Simulation summary

compound; symmetry; method; remark; highest Γ-point phonon frequency [1/cm]
Cd4SnSe5; I4/mmm; r²SCAN; without LO-TO splitting; 165
LaAgGa2; R-3m; vdW-DF2; without LO-TO splitting; 140